{"compound": "palladium ditelluride (PdTe2)", "system": "(10-10)-oriented slab, about 11 Å thick, with Se for the outermost Te", "method": "GGA-PBEsol", "workfunction [eV]": 5.27}
{"compound": "CaCdCl4", "space_group": "C2/m", "method": "HSE06@PBE", "calculated direct gap E_g,dir [eV]": 5.136}